When Hf(NEtMe)4 adsorbed on bare GaAs(110) (associative (non-dissociative) adsorption at 0.55 nm⁻²) is calculated with r2SCAN+rVV10, the shortest bond from adsorbate Hf to surface As is 2.94 Å, the shortest bond from adsorbate N to surface Ga is 2.05 Å, the largest change in Hf-N bond length on adsorption is 0.236 Å, the largest change in C-N bond length on adsorption is 0.034 Å and the largest change in C-H bond length on adsorption is 0.011 Å.